DFT results

compound & symmetry & case & experiment & method & computed band gap [eV] \\
\hline
tetragonal PbCaF₄ & P4/nmm, No. 129 & - & - & LDA & 4.05 \\
thiospinel Cr₂CuS₄ & - & under an applied pressure of 1.5 GPa & Cr2CuS4 (spinel, Fd-3m) at ambient pressure: band gap = 0 eV (metallic, no gap) & HSE & 0.00 \\